{"formula": "SbI₃/antimonene bilayer", "xc": "r2SCAN+rVV10", "binding energy [meV/Å²]": 10.2, "spacing [Å]": 3.80, "interface dipole [eV]": -0.0227}
{"formula": "PtTeS/MoTe₂ bilayer", "xc": "r2SCAN+rVV10", "remark": "unreliable, as it has next to no gap", "binding energy [meV/Å²]": 17.3, "spacing [Å]": 3.47, "interface dipole [eV]": 0.490}
{"formula": "PtSeS/GaSe bilayer", "xc": "r2SCAN+rVV10", "binding energy [meV/Å²]": 13.4, "spacing [Å]": 3.43, "interface dipole [eV]": 0.148}
{"formula": "MoSe₂/In2Se3-tet bilayer", "xc": "r2SCAN+rVV10", "binding energy [meV/Å²]": 14.5, "spacing [Å]": 3.51, "interface dipole [eV]": 0.0186}
{"formula": "PtSeS/Mo₀.₂₅W₀.₇₅S₂ bilayer", "xc": "r2SCAN+rVV10", "binding energy [meV/Å²]": 16.0, "spacing [Å]": 3.38, "interface dipole [eV]": 0.0437}
{"formula": "GeSe/GaTe bilayer", "xc": "r2SCAN+rVV10", "binding energy [meV/Å²]": 16.9, "spacing [Å]": 3.49, "interface dipole [eV]": 0.116}
{"formula": "SnSe₂/BiBrTe bilayer", "xc": "r2SCAN+rVV10", "binding energy [meV/Å²]": 12.1, "spacing [Å]": 3.61, "interface dipole [eV]": 0.0583}
{"formula": "PtSeS/PdSe₂ bilayer", "xc": "r2SCAN+rVV10", "binding energy [meV/Å²]": 15.8, "spacing [Å]": 3.16, "interface dipole [eV]": 0.200}
{"formula": "HfSe₂/GaSe bilayer", "xc": "r2SCAN+rVV10", "binding energy [meV/Å²]": 12.9, "spacing [Å]": 3.51, "interface dipole [eV]": 0.0706}
{"formula": "HfNBr/PbI₂ bilayer", "xc": "r2SCAN+rVV10", "binding energy [meV/Å²]": 10.4, "spacing [Å]": 3.62, "interface dipole [eV]": -0.0162}
{"formula": "WTeS on Mo0.25W0.75Te2", "xc": "r2SCAN+rVV10", "binding energy [meV/Å²]": 17.8, "spacing [Å]": 3.60, "interface dipole [eV]": 0.135}
{"formula": "PtSeTe/SnSe₂ bilayer", "xc": "r2SCAN+rVV10", "remark": "unreliable, as it has next to no gap", "binding energy [meV/Å²]": 13.8, "spacing [Å]": 3.62, "interface dipole [eV]": -0.330}
{"formula": "PtSTe/HfSSe bilayer", "xc": "r2SCAN+rVV10", "binding energy [meV/Å²]": 14.6, "spacing [Å]": 3.66, "interface dipole [eV]": -0.180}
{"formula": "BiOCl on BiOI", "xc": "r2SCAN+rVV10", "binding energy [meV/Å²]": 11.3, "spacing [Å]": 3.50, "interface dipole [eV]": 0.0203}
{"formula": "BiOCl/HfS₃ bilayer", "xc": "r2SCAN+rVV10", "binding energy [meV/Å²]": 13.7, "spacing [Å]": 3.36, "interface dipole [eV]": -0.0111}
{"formula": "TiNBr on BiOI", "xc": "r2SCAN+rVV10", "binding energy [meV/Å²]": 10.8, "spacing [Å]": 3.60, "interface dipole [eV]": 0.000587}
{"formula": "PtO2 on HgI2", "xc": "r2SCAN+rVV10", "binding energy [meV/Å²]": 10.8, "spacing [Å]": 3.16, "interface dipole [eV]": 0.132}
{"formula": "PtS₂/Mo₀.₂₅W₀.₇₅S₂ bilayer", "xc": "r2SCAN+rVV10", "binding energy [meV/Å²]": 16.1, "spacing [Å]": 3.41, "interface dipole [eV]": 0.0182}
{"formula": "WTe₂/GaGeTe bilayer", "xc": "r2SCAN+rVV10", "binding energy [meV/Å²]": 14.7, "spacing [Å]": 3.91, "interface dipole [eV]": 0.0219}
{"formula": "arsenene/InSe bilayer", "xc": "r2SCAN+rVV10", "binding energy [meV/Å²]": 11.7, "spacing [Å]": 3.59, "interface dipole [eV]": -0.0410}
{"formula": "ScOBr/MgPSe₃ bilayer", "xc": "r2SCAN+rVV10", "binding energy [meV/Å²]": 10.1, "spacing [Å]": 3.54, "interface dipole [eV]": -0.0341}
{"formula": "CH/GaGeTe bilayer", "xc": "r2SCAN+rVV10", "binding energy [meV/Å²]": 12.2, "spacing [Å]": 3.04, "interface dipole [eV]": -0.0619}
{"formula": "LaOCl on BiITe", "xc": "r2SCAN+rVV10", "binding energy [meV/Å²]": 10.3, "spacing [Å]": 3.52, "interface dipole [eV]": -0.0587}
{"formula": "WS₂/Bi₂Te₂S bilayer", "xc": "r2SCAN+rVV10", "binding energy [meV/Å²]": 15.5, "spacing [Å]": 3.52, "interface dipole [eV]": 0.0161}
{"formula": "MoSeS/ZrSe₂ bilayer", "xc": "r2SCAN+rVV10", "binding energy [meV/Å²]": 15.6, "spacing [Å]": 3.36, "interface dipole [eV]": -0.0176}
{"formula": "SnS/Mo₀.₇₅W₀.₂₅Se₂ bilayer", "xc": "r2SCAN+rVV10", "binding energy [meV/Å²]": 19.4, "spacing [Å]": 3.38, "interface dipole [eV]": -0.0679}
{"formula": "CF on HfSSe", "xc": "r2SCAN+rVV10", "binding energy [meV/Å²]": 13.2, "spacing [Å]": 3.10, "interface dipole [eV]": -0.0621}
{"formula": "CdCl₂/BiITe bilayer", "xc": "r2SCAN+rVV10", "binding energy [meV/Å²]": 9.43, "spacing [Å]": 3.58, "interface dipole [eV]": -0.0437}
{"formula": "Cu2WS4 on WSe2", "xc": "r2SCAN+rVV10", "binding energy [meV/Å²]": 14.4, "spacing [Å]": 3.35, "interface dipole [eV]": 0.0485}
{"formula": "PbBi₂Te₄/WSe₂ bilayer", "xc": "r2SCAN+rVV10", "binding energy [meV/Å²]": 15.1, "spacing [Å]": 3.60, "interface dipole [eV]": 0.0253}
{"formula": "MgBr₂/MoSeTe bilayer", "xc": "r2SCAN+rVV10", "binding energy [meV/Å²]": 12.0, "spacing [Å]": 3.83, "interface dipole [eV]": -0.0792}
{"formula": "ZrSe₂/Mo₀.₅W₀.₅Se₂ bilayer", "xc": "r2SCAN+rVV10", "binding energy [meV/Å²]": 15.8, "spacing [Å]": 3.45, "interface dipole [eV]": 0.0961}